Calculated properties

1. tetragonal Si2W: PBE minimum optical phonon frequency ω_min at the Γ point (imaginary modes negative) 252.3 cm^-1